Calculated properties

According to DFT (r2SCAN), V3MnFe2 (space group P4/mmm) has a bulk elastic modulus of 115 GPa.

At the r2SCAN+U level, monoclinic RbTlFeCrVO5(PO4) (space group C2/m) shows a bulk elastic modulus of 41 GPa.

According to DFT (r2SCAN), triclinic NaV3S6 (space group P-1) has a bulk elastic modulus of 31 GPa.

According to DFT (r2SCAN), trigonal YTiRuO6 (space group P-31c) has a bulk elastic modulus of 168 GPa.